Computed values

According to PBEsol+D3(BJ), MgCd2ZnTe4 (Pmm2, orthorhombic) (remark: doubtful: it includes the strain energy of another functional's geometry) has an enthalpy of formation of -0.37 eV per atom.
According to PET-OMat-S+D3(BJ) (machine-learned potential), BaIn2TeSe3 (C2, monoclinic) (-2% (100) biaxial strain) has an E(ε) − E(0) of 4.324 meV per atom and a mean in-plane stress σ_∥ (positive = tensile) of -1.106 GPa.
At the DFT (PBEsol) level, PdNiCuIn (I-4m2, tetragonal) (remark: without LO-TO splitting) shows a highest optical phonon frequency at Γ of 227 1/cm.
At the PET-MAD-S 1.6 (machine-learned potential) level, Mo6N (P-31m, trigonal) (remark: without LO-TO splitting) shows a highest optical phonon frequency at Γ of 571 1/cm.
At the DFT (PBEsol) level, Zn7Se4S2Te (Cm, monoclinic) shows an enthalpy of formation of -0.66 eV per atom.
According to r2SCAN meta-GGA, Ga2AlN2As (P3m1) (at 4 GPa) has an a-axis lattice constant of 3.369 angstrom, a cell parameter along the c axis of 16.95 angstrom, a crystal density of 5.367 g/cc, an average nearest-neighbour interatomic distance of 2.005 angstrom, a shortest Ga–neighbor distance in the first coordination shell of 1.939 angstrom and a longest center-to-vertex distance in the Ga coordination polyhedron of 2.018 angstrom.
At the r2SCAN meta-GGA level, MgCd5Te6 (C222, orthorhombic) (under +1.5% shear between [010] and [001]) (remark: without LO-TO splitting) shows a highest optical phonon frequency at Γ of 248 1/cm.
According to OFR2, TaNb3AsP3 (Pmm2, orthorhombic) has an enthalpy of formation of -0.95 eV per atom.